Q: What does HISS give for N-decorated O vacancy near the interface of amorphous Al2O3 on amorphous InGaZnO4 (depth in a-Al2O3 = 1.2 Å, relative to interface 1) (remark: one site in one model; shallow levels aren't counted; the passivant doesn't stay bonded at the defect; includes a wider rearrangement of the stack; a more oxidized form may be more stable; its depth differs with its charge)?
A: The stable charge with the Fermi level at the VBM of amorphous InGaZnO4 is 5 e.